MoReS4 [Cm] | PBE+D3(BJ) | energy of formation -0.7 eV per atom